First-principles data

Within PET-OMat-S+D3(BJ) (machine-learned potential), a neutral Te-on-S antisite in a sheet of InGaSTe (36-atom cell, from the pure elements) is found to have a defect formation energy of 0.58 eV. Within HSE06, a neutral vacant silicon site (Va$_\text{Si}$) (site 3 of 4) in SnGeSi$_{4}$ (P-3m1) (supercell size: 36 atoms, reference: pure elements) (remark: doubtful: it includes the strain energy of another functional's geometry) is found to have a defect formation energy of 3.72 eV. Within PBEsol, a neutral In-on-Ga antisite (site 2 of 3) in In4Ga3AlSb8 (Cm) (32-atom cell, from the pure elements) (remark: doubtful: it relaxed to a cell whose proportions differ from the given one's by over 8%) is found to have a defect formation energy of 0.03 eV. A neutral vacant indium site (Va$_\text{In}$) (3-fold site) in InAlO$_{3}$ (R3) (supercell size: 40 atoms, reference: pure elements) was studied in r²SCAN, where its defect formation energy equals 7.40 eV. Within PBEsol, a neutral cobalt-on-iridium antisite (Co$_\text{Ir}$) in IrCo$_{6}$Pt (Pmmm) (supercell size: 32 atoms, reference: pure elements) is found to have a defect formation energy of -0.19 eV. A neutral vacant ruthenium site (Va$_\text{Ru}$) in RuNiCu$_{2}$Al$_{4}$ (Amm2) (supercell size: 32 atoms, reference: pure elements) was studied in r²SCAN, where its defect formation energy equals 1.67 eV. Within optB88-vdW, a neutral scandium-on-tin antisite (Sc$_\text{Sn}$) (5-fold site) in Ba$_{2}$ScPd$_{4}$Sn$_{3}$ (P-4m2) (supercell size: 30 atoms, reference: pure elements) (remark: doubtful: it includes the strain energy of another functional's geometry) is found to have a defect formation energy of 0.04 eV. Within r²SCAN, a neutral Mn-on-V antisite in Ti3VMn4 (P4/mmm) (32-atom cell, from the pure elements) is found to have a defect formation energy of 1.03 eV.